According to HSEsol, orthorhombic CsHg2GaTe4(001) (I222) (film thickness 4.7 Å) has an E_vac − E_VBM of 5.7 eV.
At the r2SCAN level, monoclinic KNaZnO2(001) (C2/c) (film thickness 4.4 Å) shows an E_vac − E_VBM of 3.8 eV.